First-principles data

## BaNi3 (No. 166)
PBEsol results
density of states within about 0.2 eV of the Fermi level: 0.997 states/eV per atom
mean Fermi velocity: 2.526 10⁵ m/s
shear modulus (Hill average): 34.45 GPa
Young's modulus (Hill average): 90.54 GPa
elastic constant C11: 209.4 GPa
elastic constant C12: 64.31 GPa

## (110) HfZrRuCo surface (No. 216), 9.0 Å film
EV93 results
density of states within about 0.2 eV of the Fermi level: 0.641 states/eV per atom
spin polarisation near the Fermi level: -8.78 %
largest spin moment on one atom: 0.952 μB

## (010) Ti3MoCo2Si3 surface (No. 38), 10.7 Å film
PBEsol results
density of states within about 0.2 eV of the Fermi level: 0.822 states/eV per atom

## (100) D022 niobium trialuminide surface, 7.6 Å film
rev-vdW-DF2 results
density of states within about 0.2 eV of the Fermi level: 0.622 states/eV per atom

## Zr2RuGe2 (P4/mbm)
r2SCAN+D3(BJ) results
density of states within about 0.2 eV of the Fermi level: 0.314 states/eV per atom

## HfTa3Si2 (Fmm2)
HSE06 results
density of states within about 0.2 eV of the Fermi level: 0.436 states/eV per atom

## Zr2TaC2N (P3m1), (11-20) surface, 4.8 Å film
HSE06 results
density of states within about 0.2 eV of the Fermi level: 0.253 states/eV per atom

## Cu8Sb, (110) film, about 11 Å thick
LDA results
density of states within about 0.2 eV of the Fermi level: 0.291 states/eV per atom

## TiSnS3Se (Cm)
r2SCAN results
density of states within about 0.2 eV of the Fermi level: 0.156 states/eV per atom

## tin arsenide (No. 107)
rMGGAC results
density of states within about 0.2 eV of the Fermi level: 0.239 states/eV per atom
mean Fermi velocity: 14.46 10⁵ m/s

## (001) Ti4Mo surface (No. 11), 8.0 Å film
r2SCAN+SOC results
density of states within about 0.2 eV of the Fermi level: 1.655 states/eV per atom

## (11-20) hexagonal hafnium diboride surface, 6.3 Å film
PBEsol results
density of states within about 0.2 eV of the Fermi level: 0.365 states/eV per atom

## AuCu4 (I4/m), (110) surface, 4.1 Å film
HSE06 results
density of states within about 0.2 eV of the Fermi level: 0.210 states/eV per atom

## (11-20) Ta2NbSiC4 surface (No. 156), 4.9 Å film
HSE06 results
density of states within about 0.2 eV of the Fermi level: 0.163 states/eV per atom

## (100) LaNi2GeN surface (No. 63), 3.7 Å film
PBEsol results
density of states within about 0.2 eV of the Fermi level: 0.581 states/eV per atom

## (110) TiNiCuAl surface (No. 216), 8.3 Å film
LDA results
density of states within about 0.2 eV of the Fermi level: 0.735 states/eV per atom